Calculated properties

## Ag3Ga3Sn2 (No. 25)
GGA-PBE results
remark: doubtful
DOS within ~0.2 eV of EF: 0.395 states/eV per atom

## PbSi3C2Ge2 (P3m1)
TPSS results
DOS within ~0.2 eV of EF: 0.160 states/eV per atom

## Pt3NiGeSi3 (No. 6), uniaxially strained by +1% along [100]
GGA-PBE results
DOS within ~0.2 eV of EF: 0.278 states/eV per atom

## NiGe (Pm-3m)
GGA-PBE results
DOS within ~0.2 eV of EF: 0.535 states/eV per atom
⟨vF⟩: 6.281 10⁵ m/s

## mitrofanovite Pt3Te4 (No. 166), biaxial ε∥ = +3%, (0001) plane
r2SCAN+rVV10 results
DOS within ~0.2 eV of EF: 0.328 states/eV per atom
ΔE vs. the undeformed cell: 23.48 meV per atom
average in-plane normal stress (+ tensile, − compressive): 5.259 GPa

## L10 NiFe (P4/mmm), +0.75% biaxial strain in the (001) plane
GGA-PBEsol results
DOS within ~0.2 eV of EF: 0.639 states/eV per atom
⟨vF⟩: 4.591 10⁵ m/s
spin polarisation of the electronic states near the Fermi level: -38.71 %
largest on-site spin moment: 2.589 μ_B
ΔE vs. the undeformed cell: 0.704 meV per atom
average in-plane normal stress (+ tensile, − compressive): 2.160 GPa
observed: unstrained Fe0.5Ni0.5 (alloy, Fm-3m): ordered moment 2.6 μB (for Fe, neutron diffraction and magnetometry)

## Hf2TiNb2N5 (Immm)
WC results
DOS within ~0.2 eV of EF: 0.434 states/eV per atom

## PdNiIn3 (No. 156), uniaxially strained by +1.5% along [0001]
GGA-PBE results
DOS within ~0.2 eV of EF: 0.301 states/eV per atom
uniaxial stress (tension positive): 2.085 GPa